At the mBEEF level, ScZnIn2 in P4/mmm, #123 shows a density of states within about 0.2 eV of the Fermi level of 0.315 states/eV per atom and a mean Fermi velocity of 8.264 10⁵ m/s.
At the PBEsol level, TaNbW2Mo8 in P-1, #2 ((100) plane strained biaxially by +2.4%, remaining dimensions unchanged) shows a density of states within about 0.4 eV of the Fermi level of 0.525 states/eV per atom, an energy relative to the unstrained cell of 33.07 meV/atom and a mean in-plane stress, positive in tension of 13.34 GPa.
At the AM05 level, CrWCu2Al2 in P4mm, #99 shows a volume of 13.0 Å³ per atom.
At the HSE06 level, Hf4PdHg in P4/mmm, #123 shows a formation energy of -0.40 eV per atom.
At the r²SCAN+D3(BJ) level, mercury(II) molybdate (HgMoO4) in C2/c, #15 shows a highest zone-centre vibration of the computed cell of 930.5 cm⁻¹.
At the rev-vdW-DF2 level, Mg2Ga2S3Te2 in P-3m1, #164 shows a formation energy of -0.95 eV per atom.
According to AM05, MnCo4Cd2In in Pmmm (on the lattice of MnCo4Al2In) has a net magnetic moment of 0.56 μB per atom.
According to optB88-vdW, Zr2ZnN in R-3m has a density of states within about 0.2 eV of the Fermi level of 0.576 states/eV per atom and a mean Fermi velocity of 3.434 10⁵ m/s.